Simulation summary

Within r²SCAN-D4//ωB97X-D3(BJ), the gas-phase reaction Ru(chd)(CO)2 + SiH(OSiH3)3 → RuH(Si(OSiH3)3)(chd)(CO)2 (second reactant: a molecular model of a hydride; surface modeled: silica; chd: 1,3-cyclohexadiene) (remark: not checked against measurements; the bond is only partly broken in the product) is found to have a reaction enthalpy ΔH<sub>r</sub> (298 K) of -118.4 kJ/mol.
Within ωB97M-V//ωB97X-D3(BJ), gas-phase HCl activation by Ru(CO)<sub>3</sub> through oxidative addition to yield RuHCl(CO)<sub>3</sub> (remark: this method missed its lab check on transition metals' reaction enthalpies) is found to have a reaction enthalpy ΔH<sub>r</sub> (298 K) of -214.7 kJ/mol, a reaction Gibbs energy Δ<sub>r</sub>G at 100 °C and 1 bar of -159.4 kJ/mol, a reaction Gibbs energy Δ<sub>r</sub>G at 200 °C and 1 bar of -144.2 kJ/mol, a reaction Gibbs energy Δ<sub>r</sub>G at 300 °C and 1 bar of -129.0 kJ/mol and a reaction Gibbs energy Δ<sub>r</sub>G at 400 °C and 1 bar of -113.8 kJ/mol.